{"formula": "the reaction CH3CO* → CH2CO* + H* on Ru(10-15)", "xc": "harmonic transition-state theory on r2SCAN+rVV10//rev-vdW-DF2", "remark": "the same calculation in rev-vdW-DF2 missed its lab check on barriers", "200 °C forward rate constant, log10(k/s⁻¹)": 10.3, "300 °C forward rate constant, log10(k/s⁻¹)": 10.7, "400 °C forward rate constant, log10(k/s⁻¹)": 10.9, "lg(k_rev/s⁻¹) at 300 °C, site-normalised, unit coverages": 6.6}